Simulation summary

cubic TiNbCo4 (space group F-43m, No. 216), neutral niobium-site vacancy, 24-atom simulation cell, with respect to the elemental phases by GGA-PBE → formation energy E_f 2.6 eV
rhombohedral ordered Ge0.1Si0.9 (space group R3m, No. 160), neutral silicon-site vacancy (site 6 of 9), silicon-rich, 40 atoms/cell by GGA-PBE (remark: doubtful: it includes the strain energy of another functional's geometry) → formation energy E_f 3.1 eV
trigonal ordered W0.5Mo0.5STe (space group P3m1, No. 156), neutral lithium interstitial, 24-atom simulation cell, with respect to the elemental phases by LDA (remark: doubtful: it includes the strain energy of another functional's geometry) → formation energy E_f -1.4 eV
LaTaO4 (space group Cmc21), neutral La vacancy, 24-atom cell, from the pure elements by GGA-PBE (remark: doubtful: it includes the strain energy of another functional's geometry) → formation energy E_f 11.9 eV